[GGA-PBEsol] LiBi3O4At2 in Amm2: incompressibility = 43 GPa